VNi2Pd6 (C2/m); DFT-r2SCAN; average V Bader charge 1.27 e; average Ni Bader charge 0.15 e; average Pd Bader charge -0.26 e
Ca2Pt6GeAs (Pmmn); DFT-r2SCAN; average Ca Bader charge 1.50 e; average Pt Bader charge -0.63 e; average Ge Bader charge 0.55 e; average As Bader charge 0.20 e
TaVW3 (Cmcm); DFT-r2SCAN; average Ta Bader charge 0.62 e; average V Bader charge 0.79 e; average W Bader charge -0.47 e
Pu2ZnSi3 (Fmmm); DFT-r2SCAN; average Pu Bader charge 1.28 e; average Zn Bader charge -0.41 e; average Si Bader charge -0.71 e
La2Rh3AgSn4 (P-4m2); DFT-r2SCAN; average La Bader charge 1.59 e; average Rh Bader charge -1.07 e; average Ag Bader charge -0.46 e; average Sn Bader charge 0.12 e
C4H12Co2N2O8P2 (P-1); r²SCAN+U+rVV10; average N Bader charge -1.14 e; average H Bader charge 0.23 e; average Co Bader charge 1.42 e; average C Bader charge 0.28 e; average P Bader charge 3.87 e; average O Bader charge -1.53 e
barium indium oxide (Ba2In2O5) (I-42m); DFT-r2SCAN; average Ba Bader charge 1.55 e; average In Bader charge 1.83 e; average O Bader charge -1.35 e
Sr2Ru5Ga9 (I4/mmm); DFT-r2SCAN; average Sr Bader charge 1.26 e; average Ru Bader charge -0.69 e; average Ga Bader charge 0.10 e
LuO(IO3) (Pca21); r²SCAN+rVV10; average Lu Bader charge 2.23 e; average I Bader charge 2.73 e; average O Bader charge -1.24 e
CsNiIrBr6 (P312); r²SCAN+U+rVV10; average Cs Bader charge 0.87 e; average Ni Bader charge 1.01 e; average Ir Bader charge 0.71 e; average Br Bader charge -0.43 e
Ta3B2S (P63/mmc); DFT-r2SCAN; average Ta Bader charge 1.56 e; average B Bader charge -1.70 e; average S Bader charge -1.28 e
Hf2Nb4Ga3C3 (C2/c); DFT-r2SCAN; average Hf Bader charge 1.66 e; average Nb Bader charge 1.27 e; average Ga Bader charge -0.82 e; average C Bader charge -1.98 e
Ba4Pd2O (I4/mmm); DFT-r2SCAN; average Ba Bader charge 1.19 e; average Pd Bader charge -1.64 e; average O Bader charge -1.48 e
NaCaUBr6 (P-31c); r²SCAN+U; average Na Bader charge 0.90 e; average Ca Bader charge 1.57 e; average U Bader charge 2.03 e; average Br Bader charge -0.75 e
C12H2AgCl2N4 (P2/c); r²SCAN+rVV10; average Ag Bader charge 0.80 e; average C Bader charge 0.38 e; average N Bader charge -1.29 e; average H Bader charge 0.10 e; average Cl Bader charge -0.21 e
Mg3Pd2Sn3 (Cmcm); DFT-r2SCAN; average Mg Bader charge 1.56 e; average Pd Bader charge -1.50 e; average Sn Bader charge -0.56 e
SnSiTe3 (C2/m); r²SCAN+rVV10; average Sn Bader charge 0.65 e; average Si Bader charge 0.73 e; average Te Bader charge -0.46 e
ScRuSi2 (Pnma); DFT-r2SCAN; average Sc Bader charge 1.57 e; average Ru Bader charge -1.20 e; average Si Bader charge -0.18 e
KCuPuTeS2 (P21/m); r²SCAN+rVV10; average K Bader charge 0.82 e; average Cu Bader charge 0.26 e; average Pu Bader charge 1.85 e; average Te Bader charge -0.61 e; average S Bader charge -1.16 e
PrRuGe (P4/nmm); DFT-r2SCAN; average Pr Bader charge 1.33 e; average Ru Bader charge -0.69 e; average Ge Bader charge -0.64 e
MgIrIn (Fddd); DFT-r2SCAN; average Mg Bader charge 1.53 e; average Ir Bader charge -1.93 e; average In Bader charge 0.40 e
ordered Cs0.75K0.25Br (Cmmm); r²SCAN+rVV10; average Cs Bader charge 0.83 e; average K Bader charge 0.86 e; average Br Bader charge -0.84 e
La9Ga4 (I4/m); DFT-r2SCAN; average La Bader charge 0.79 e; average Ga Bader charge -1.78 e
Ba6Ag2O (P21/c); DFT-r2SCAN; average Ba Bader charge 0.86 e; average Ag Bader charge -1.79 e; average O Bader charge -1.50 e